Within DFT (PBEsol), MoMnFeAl (P4mm) (+2.4% biaxial strain in the (100) plane) is found to have a lowest Γ-point phonon frequency excluding acoustic modes (imaginary reported as negative) of 104.6 1/cm. Within DFT (PBEsol), CuVZn6 (P4/mmm, no. 123) is found to have a lowest Γ-point phonon frequency excluding acoustic modes (imaginary reported as negative) of 96.15 1/cm. RbLaSnBr6 (P312) was studied in MACE-MPA-0 (machine-learned potential), where its lowest Γ-point phonon frequency excluding acoustic modes (imaginary reported as negative) equals 24.99 1/cm. FeSi2 (Fm-3m) (+2.4% biaxial strain in the (001) plane) was studied in r2SCAN meta-GGA, where its lowest Γ-point phonon frequency excluding acoustic modes (imaginary reported as negative) equals 284.0 1/cm. Au4CuAl (Cmmm) was studied in DFT (PBEsol), where its lowest Γ-point phonon frequency excluding acoustic modes (imaginary reported as negative) equals 66.83 1/cm, its λep equals 0.400 and its average distance an electron travels between collisions at 300 K equals 11.76 nm. Within DFT (PBEsol), copper aluminum ditelluride (R3m, no. 160) (uniaxial [1-100] strain of +4.5%, laterally clamped) is found to have a lowest Γ-point phonon frequency excluding acoustic modes (imaginary reported as negative) of 40.30 1/cm. Within DFT (PBEsol), AsB2P (P-4m2, no. 115) (P = 16 GPa) is found to have a lowest Γ-point phonon frequency excluding acoustic modes (imaginary reported as negative) of 239.3 1/cm. Within r2SCAN meta-GGA, AsN3Zn2 (Cmc21, no. 36) is found to have a lowest Γ-point phonon frequency excluding acoustic modes (imaginary reported as negative) of 122.2 1/cm, a relative permittivity εr (electronic contribution, averaged over directions) of 5.756 and a mean long-wavelength refractive index of 2.399.